Simulation summary

formula; system; method; remark; result
β-Si3N4(0001) with mixed OH/NH termination (6.0 and 6.0 groups per nm², respectively); "reaction O-H* + MoCl5 → O-MoCl4* + HCl at a full inhibitor layer of (dimethylamino)trimethylsilane (bound by SiMe3(NMe2) + H* → SiC3H9* + C2H7N; 2.0 per nm²), 1.50 nm² cell, gas at 10 Pa"; transition-state theory on r2SCAN+rVV10; "not checked against measurements; from a constrained structure, not a true saddle; the slab has a lower form; with estimated vibrations"; "Arrhenius activation energy at 400 °C, relative to the adsorbed state 1.71 eV; log₁₀ of the Arrhenius prefactor for the surface reaction starting from the adsorbed state, in s⁻¹, at 400 °C 12.2; log10 of the first-order rate constant for reaction of the adsorbed species, in s⁻¹, at 400 °C -0.6; log10 of the reactive sticking probability at 400 °C -14.9"
gas-phase reaction HfEt(NMe2)3 → Hf(NMe2)3 + Et; -; CCSD(T)//PBE0-D3(BJ); not checked against measurements; bond dissociation enthalpy (BDE) at 298 K 308.7 kJ mol⁻¹
reaction Ru(acac)(CO)* → Ru(acac)* + CO* on Ru(10-15); acac: acetylacetonate; rev-vdW-DF2; -; "d_TS(Ru-C), breaking bond 2.29 Å; imaginary frequency of the transition state (magnitude, rigid slab) 154 cm⁻¹; net atomic Bader charges summed over the adsorbate in the transition state -0.91 e; zero-point energy correction to the forward activation energy -0.01 eV"
Si(001)-(2×1) with no spectator adsorbates around the reaction site; "reaction Ge2H5* → GeH2* + GeH3* (decomposition of an adsorbed fragment; the group's GeH3 moves to a surface Si atom that is bonded to its site, and its Ge atom bonds to a surface Si atom that is bonded to its site) at neighbouring atoms of two dimers in one row (Si-Ge2H5 and Si-H), 2.36 nm² cell"; r2SCAN+rVV10; -; "distance between Ge and Si at the transition state, the shorter of two bonds the reaction forms 2.77 Å; distance between Ge and Si at the transition state, the longer of two bonds the reaction forms 2.86 Å; TS bond length of the Ge–Ge bond that is cleaved 2.62 Å; lower bound on ν_imag at the transition state 79 cm⁻¹"
rutile TiO2 with 1 Ti replaced by Mg and 1 by W in a supercell of 8 formula units; lowest arrangement found, stress-free, space group P1, the ideal rutile cell's axes a ≤ b; DFT (PBEsol); "not checked against measurements; the cell is polar, so this may be a frozen ferroelectric's response; undoped rutile TiO2 comes out much too soft; includes local shifts around the defects"; ionic polarisation (point-charge model, formal valences) 12.5 μC cm⁻²
amorphous HfO2 with 6.7 OH per nm²; "reaction C5H13O3Si* + H* → C5H14O3Si at a full inhibitor layer of trimethoxy(propyl)silane (bound by Si(nPr)(OMe)3 + H* → SiC5H13O2* + CH4O; 2.5 per nm²), 1.19 nm² cell"; transition-state theory on HSE06-D3(BJ)//r2SCAN+rVV10; "r2SCAN+rVV10 missed its lab check on layers' densities and losses; a higher saddle may lie on the way; one patch of a glass that a learned potential made"; "Arrhenius E_a of the forward reaction at 250 °C 1.06 eV; log10(k_f/s⁻¹) at 250 °C 4.2; log10 of the reverse rate constant in s⁻¹ at 250 °C 12.5"
reaction Co(CO)3(NO)* → Co(CO)3* + NO* on Si-terminated CoSi2(111) precovered with 3.6 CO per nm²; 1.12 nm² cell; optB88-vdW//rev-vdW-DF2; "the same calculation in rev-vdW-DF2 missed its lab check on clean surfaces' barriers; the path may rise further; only an estimate, as no saddle converged"; "energy barrier for the surface reaction from the adsorbed initial state 0.77 eV; apparent activation energy relative to the gas-phase reactant 0.15 eV"
O2* → 2 O* on the Si-terminated (112) surface of tetragonal MoSi2 with 7.3 preadsorbed O atoms per nm²; 1.24 nm² cell; rev-vdW-DF2; "the layer has a lower arrangement that the search missed; the surface itself rearranges; counts from the reactant's rearranged layer; the top may be too high, as its layer is in a higher form than the reactant's; may include a further rebuilding of the surface"; "r‡(O–O), breaking bond 1.64 Å; imaginary frequency of the transition state (magnitude, rigid slab) 607 cm⁻¹; net atomic Bader charges summed over the adsorbate in the transition state -1.79 e; zero-point energy correction to the forward activation energy -0.05 eV"
In-Ga-Zn oxide (amorphous, 2:2:1 metal atomic ratio); "Ga atom (bonded to 4 O; 3.49 Å from the defect) at interstitial H (charge -1; as a hydroxyl; nearest metals Zn at 2.3 Å, Ga at 2.4 Å, Ga at 2.4 Å, In at 2.8 Å and In at 2.9 Å)"; r2SCAN meta-GGA; "not checked against measurements; a learned potential made the glass; it may ionize in a larger cell; metals trap two of the electrons, and in HSE06 such forms are almost never as stable as charge +1; without the cell's charged background, about 0.2 eV higher per unit of positive charge; with the core hole its sign may differ"; "initial-state contribution to the Ga 1s binding energy shift from the average over Ga atoms in the defect-free film -0.14 eV; Ga 1s binding energy shift in the initial-state approximation, relative to the same atom without the defect -0.21 eV"
bare Ge(100) p(2×2) surface with tilted dimers; Cl atom (bonded to Ge of the surface) of the adsorbed product of the step MoO2Cl2 → MoO2Cl* + Cl*, coverage 0.78 per nm²; r2SCAN on r2SCAN+rVV10 geometries; the product may have lower forms; "Cl Bader charge (ground state) -0.55 e; net Bader charge of the core-ionized chlorine atom, core-hole charge included 0.08 e; number of electrons gained by the adsorbate on core-hole formation from Bader analysis, which overestimates the charge transfer 0.30"
product complex of the gas-phase reaction Ru(EtCp)(dmpd) + Si(NH2)4 → Ru(NHSi(NH2)3)(EtCp) + Hdmpd; "singlet; second reactant: a molecular model of an amino group; surface modeled: silicon nitride; Hdmpd: 2,4-dimethyl-1,3-pentadiene, dmpd: 2,4-dimethylpentadienyl"; PW6B95-D3(BJ)//ωB97X-D3(BJ); not checked against measurements; enthalpy at 298 K with respect to the infinitely separated reactants 65.0 kJ mol⁻¹
low-cristobalite SiO2(101) with 4.9 single silanol groups per square nanometre; "reaction O-MoCl4* + NH3 → O-MoCl3(NH2)* + HCl (co-reactant's ligand exchange; following O-H* + MoCl5 → O-MoCl4* + HCl; the grafted Mo is bonded to one O of the surface), 1.63 nm² cell"; r2SCAN+rVV10; -; "zero-point vibrational energy (ZPVE) correction to the barrier height, measured from the adsorbed state -0.17 eV; zero-point energy correction to the transition-state energy relative to the separated reactants -0.02 eV; zero-point energy correction to the adsorption energy before reaction 0.15 eV; zero-point energy correction to the reaction energy from the separated reactants to the separated products -0.07 eV"